First-principles data

[DFT-r2SCAN] Ti5Co2Pd13 [P4/mmm, #123]: mean atomic volume = 14 Å3/atom
[DFT-r2SCAN] BaZnO2 (barium zincate) [P3121, #152]: formation energy per atom = -2.3 eV atom⁻¹